{"formula": "triclinic Sb₄SeS₂Te₃", "sg": "P1", "xc": "PBE+D3(BJ)", "mixing enthalpy with respect to P1 Sb₄S₃Te₃ and P1 Sb₄Se₃Te₃ [meV per atom]": 0.026}